Calculated properties

| formula | symmetry | functional | result |
|---|---|---|---|
| Ca2LaRuC4 | C2/m | r2SCAN meta-GGA | Ca 3d PDOS at E_F (states/eV/Ca atom) 0.36; La 5d PDOS at E_F (states/eV/La atom) 0.40; La 4f PDOS at E_F (states/eV/La atom) 0.099; Ru 4d PDOS at E_F (states/eV/Ru atom) 0.30; C 2p PDOS at E_F (states/eV/C atom) 0.23 |
| NpCoBeP2 | I-4m2 | r2SCAN meta-GGA | Np 6d PDOS at E_F (states/eV/Np atom) 0.29; Np 5f PDOS at E_F (states/eV/Np atom) 0.80; Co 3d PDOS at E_F (states/eV/Co atom) 0.82; P 3p PDOS at E_F (states/eV/P atom) 0.19 |
| Ba2Pd7ZnP3 | I-4m2 | r2SCAN meta-GGA | Ba 5d PDOS at E_F (states/eV/Ba atom) 0.33; Pd 4d PDOS at E_F (states/eV/Pd atom) 0.38; Zn 3d PDOS at E_F (states/eV/Zn atom) 0.006; P 3p PDOS at E_F (states/eV/P atom) 0.68 |
| Ti4AlSnC2 | P-6m2 | r2SCAN meta-GGA | Ti 3d PDOS at E_F (states/eV/Ti atom) 0.57; Al 3p PDOS at E_F (states/eV/Al atom) 0.15; Sn 5s PDOS at E_F (states/eV/Sn atom) 0.019; Sn 5p PDOS at E_F (states/eV/Sn atom) 0.17; C 2p PDOS at E_F (states/eV/C atom) 0.030 |
| AgTi4S8 | R-3m | r2SCAN meta-GGA | Ag 4d PDOS at E_F (states/eV/Ag atom) 0.050; Ti 3d PDOS at E_F (states/eV/Ti atom) 1.22; S 3p PDOS at E_F (states/eV/S atom) 0.11 |
| Zr3Ni6As5 | Pmmn | r2SCAN meta-GGA | Zr 4d PDOS at E_F (states/eV/Zr atom) 0.77; Ni 3d PDOS at E_F (states/eV/Ni atom) 0.50; As 4s PDOS at E_F (states/eV/As atom) 0.017; As 4p PDOS at E_F (states/eV/As atom) 0.20 |
| La4Mg3Ni2 | P2/m | r2SCAN meta-GGA | La 5d PDOS at E_F (states/eV/La atom) 1.36; La 4f PDOS at E_F (states/eV/La atom) 0.12; Ni 3d PDOS at E_F (states/eV/Ni atom) 0.32 |
| ScCoSn | P-62m | r2SCAN meta-GGA | Sc 3d PDOS at E_F (states/eV/Sc atom) 0.37; Co 3d PDOS at E_F (states/eV/Co atom) 0.53; Sn 5s PDOS at E_F (states/eV/Sn atom) 0.008; Sn 5p PDOS at E_F (states/eV/Sn atom) 0.18 |